ordered Cs₀.₂₅Rb₀.₇₅H (Pm3̄m), Hᵢ⁰ center, 32 atoms/cell by r2SCAN -> net spin magnetization integrated over the cell 1 μ_B, largest atomic spin magnetic moment 0.021 μ_B
ordered Cd₀.₅Zn₀.₅O (P3m1), V_Cd⁰ center, 36 atoms/cell by PBE -> net spin magnetization integrated over the cell 1.906 μ_B, largest atomic spin magnetic moment 0.276 μ_B
Ba₄In₂S₅Te₂ (P4/mbm), V_In⁰ center, 26 atoms/cell by LDA (remark: doubtful) -> net spin magnetization integrated over the cell 0.480 μ_B, largest atomic spin magnetic moment 0.206 μ_B
rutile SnO₂ (P4₂/mnm), N_O center, +3% equibiaxial strain parallel to (001), N doping level 12.5% by LDA -> net spin magnetization integrated over the cell 1 μ_B, largest atomic spin magnetic moment 0.676 μ_B
ordered In₀.₇₅Ga₀.₂₅Se₀.₇₅S₀.₂₅ (P3m1), Sn_Ga center, at a (0001) biaxial strain of -1.6% (ordered structure's axes), site fraction 1/4 by PBE+D3(BJ) (remark: doubtful: the moment doesn't fit the electron count, so bands are partly filled on this k-mesh) -> net spin magnetization integrated over the cell 0.556 μ_B, largest atomic spin magnetic moment 0.091 μ_B
2H-MoS₂ (P6₃/mmc), Bi_S center, +3.6% (0001) epitaxial strain, dopant fraction 1/16 by PBE (remark: doubtful: the moment doesn't fit the electron count, so bands are partly filled on this k-mesh) -> net spin magnetization integrated over the cell 0.813 μ_B, largest atomic spin magnetic moment 0.166 μ_B
Ba₂H₃NO₆ (P6̄2m), Y_Ba center, 1 of 4 replaced by AM05 -> net spin magnetization integrated over the cell 1 μ_B, largest atomic spin magnetic moment 0.170 μ_B
ordered Mg₀.₈Zn₀.₂O (R3̄m), V_Mg⁰ center (site 1 of 2), 40 atoms/cell by LDA -> net spin magnetization integrated over the cell 1.999 μ_B, largest atomic spin magnetic moment 0.277 μ_B